{"compound": "the reaction HI* → H* + I* on Si-terminated tetragonal WSi2(112) precovered with 6.4 I per nm²", "system": "1.24 nm² cell", "method": "harmonic transition-state theory on RPBE//rev-vdW-DF2", "remark": "the surface itself rearranges", "log10 of the forward rate constant in s⁻¹ at 200 °C": -0.4, "log10 of the forward rate constant in s⁻¹ at 300 °C": 1.8, "log10 of the forward rate constant in s⁻¹ at 400 °C": 3.4, "log10 k_b (s⁻¹ per site, unit coverages) at 300 °C": 1.3, "log10 γ (reaction probability per gas-phase collision with the surface, no blocking by the layer, 300 °C)": -13.6}